Computed values

Task: estimate the r²SCAN result for FeAs3 [C2/c].
Answer: formation energy -0.1 eV/atom

Task: estimate the r²SCAN result for Zr3Ti3BBi2 [P-62m].
Answer: formation energy -0.5 eV/atom

Task: estimate the r²SCAN+rVV10 result for Li11Ga4C24 [P-3m1, #164].
Answer: formation energy -0.1 eV/atom

Task: estimate the r²SCAN+rVV10 result for ordered Ta0.5Nb0.5O2F [Pmmn, #59].
Answer: formation energy -3.2 eV/atom

Q: What does r²SCAN give for Li8InO6 [R-3, #148]?
A: The formation energy is -1.9 eV/atom.

Task: estimate the HSE06+D3 result for hafnium(IV) sulfide [R-3m, #166].
Answer: formation energy -1.8 eV/atom

Q: What does r²SCAN+rVV10 give for LiGdGe30Te24Se8 [P1, #1]?
A: The formation energy is -0.2 eV/atom.

Task: estimate the r²SCAN+rVV10 result for (NH4)3CsSn4Cl12 [P1, #1].
Answer: formation energy -1.0 eV/atom

Task: estimate the r²SCANh result for TlAg6Cu6Al11S24 [P1, #1].
Answer: formation energy -0.9 eV/atom

Q: What does r²SCAN give for Y2CoOs3Si4 [P-4m2, #115]?
A: The formation energy is -0.8 eV/atom.

Task: estimate the r²SCAN+rVV10 result for Tl2HfCl6 [Fm-3m].
Answer: formation energy -1.8 eV/atom

Task: estimate the HSE06 result for V3O2(BO3) [P21212, #18].
Answer: formation energy -2.6 eV/atom

Q: What does r²SCAN give for half-Heusler MnIrSb?
A: The formation energy is -0.4 eV/atom.

Experimentally, MgO (NaCl type, Fm-3m) has a formation enthalpy of -601.7 kJ/mol (298 K).
Task: estimate the r²SCAN0 result for magnesium monoxide [I4/mcm, #140].
Answer: formation energy -2.3 eV/atom

Q: What does r²SCAN give for La2NiN [Cmcm, #63]?
A: The formation energy is -0.9 eV/atom.

Q: What does r²SCAN give for LiCaAlN2 [Pmc21, #26]?
A: The formation energy is -1.1 eV/atom.

Q: What does r²SCAN give for ordered Rb0.25K0.25Li0.5MnAs [Pmma, #51]?
A: The formation energy is -0.7 eV/atom.

Task: estimate the r²SCAN result for Y12RuTa3O28 [P2, #3].
Answer: formation energy -3.5 eV/atom

Q: What does PBEsol give for UCo2B2 [I4/mmm, #139]?
A: The formation energy is -0.4 eV/atom.

Q: What does r²SCAN give for Mg4PoSe3 [P-6m2]?
A: The formation energy is -1.2 eV/atom.

Task: estimate the r²SCAN+rVV10 result for Rb4Sr2ZrNbO7N [P1, #1].
Answer: formation energy -2.4 eV/atom

Task: estimate the r²SCAN+rVV10 result for In13CmSe21 [P1, #1].
Answer: formation energy -0.7 eV/atom

Q: What does r²SCAN give for YHf2Zr10C8O8 [R-3m, #166]?
A: The formation energy is -2.1 eV/atom.

Q: What does r²SCAN+rVV10 give for ordered W0.5Mo0.5Te2 [Pmmn, #59]?
A: The formation energy is -0.2 eV/atom.